Crystal	Space group	Theory	Re ε$_r$ at 633 nm wavelength	Imaginary relative permittivity (2nk) at 633 nm
La3Mg2In	P4/mmm	r2SCAN	-3.3	19